{"formula": "LaZr₂Ga₂", "sg": "I4/mmm", "case": "point defect Ga_Zr×, 25-atom simulation cell", "xc": "DFT-HSE06", "density of states within about 0.4 eV of the Fermi level [states/eV per atom]": 0.767}
{"formula": "Y2Ir3NiAl4", "sg": "P-4m2", "case": "neutral Ni-on-Y antisite, 30-atom cell", "xc": "TASK", "density of states within about 0.4 eV of the Fermi level [states/eV per atom]": 0.449}
{"formula": "Ti2C", "sg": "I41/amd", "xc": "r2SCAN-L", "density of states within about 0.4 eV of the Fermi level [states/eV per atom]": 0.528}
{"formula": "La₂RuFeSi₄", "sg": "Amm2", "case": "point defect Ru_Fe×, 32-atom simulation cell", "xc": "DFT-PBEsol", "density of states within about 0.4 eV of the Fermi level [states/eV per atom]": 0.563}
{"formula": "GeSiC3", "sg": "Cm", "case": "B substituting for C (site 6 of 6), 1 in 18", "xc": "rSCAN", "density of states within about 0.4 eV of the Fermi level [states/eV per atom]": 0.070}
{"formula": "Pd₃S", "sg": "Cmcm", "case": "point defect Te_S, doped with 25% tellurium", "xc": "r2SCAN+SOC", "density of states within about 0.4 eV of the Fermi level [states/eV per atom]": 0.513}
{"formula": "ScTeS₂", "sg": "P2₁/m", "xc": "r2SCAN+D3(BJ)", "remark": "doubtful", "density of states within about 0.4 eV of the Fermi level [states/eV per atom]": 0.185}
{"formula": "Y₃ZrRh₄", "sg": "P4/mmm", "case": "point defect Sr_Y (14-fold site), site fraction 1/12", "xc": "DFT-HSE06", "density of states within about 0.4 eV of the Fermi level [states/eV per atom]": 0.416}
{"formula": "CePd₂Al₃In₅", "sg": "Cm", "xc": "MGGAC", "density of states within about 0.4 eV of the Fermi level [states/eV per atom]": 0.325, "spin polarisation near the Fermi level [%]": 25.59, "largest spin moment on one atom [μB]": 1.076}
{"formula": "Zr2TaNbN4", "sg": "P3m1", "case": "neutral B interstitial, 32-atom cell", "xc": "r2SCAN-L", "density of states within about 0.4 eV of the Fermi level [states/eV per atom]": 0.309}
{"formula": "Mg₃Pt₄Zn", "sg": "C2/m", "case": "point defect In_Zn, site fraction 1/4", "xc": "DFT-PBEsol", "remark": "doubtful", "density of states within about 0.4 eV of the Fermi level [states/eV per atom]": 0.252}
{"formula": "Ta₂Ge", "sg": "I4/mcm", "case": "point defect V_Ge×, 24-atom simulation cell", "xc": "HISS", "density of states within about 0.4 eV of the Fermi level [states/eV per atom]": 0.455}
{"formula": "ScZr₂Fe", "sg": "P4mm", "case": "point defect Ta_Zr (13-fold site), site fraction 1/16", "xc": "DFT-PBEsol", "density of states within about 0.4 eV of the Fermi level [states/eV per atom]": 1.045}
{"formula": "LaIr2GeP", "sg": "P4/nmm", "xc": "DFT-PBEsol", "density of states within about 0.4 eV of the Fermi level [states/eV per atom]": 0.524}
{"formula": "Rh₃Ga₄", "sg": "R3̄m", "case": "point defect Ir_Rh (14-fold site), site fraction 1/12", "xc": "DFT-HSE06", "density of states within about 0.4 eV of the Fermi level [states/eV per atom]": 0.352}
{"formula": "Ti₂NbRu₃", "sg": "P4/mmm", "case": "point defect Pd_Ru (site 3 of 4), doped with 8.33% palladium", "xc": "DFT-PBEsol", "density of states within about 0.4 eV of the Fermi level [states/eV per atom]": 0.755}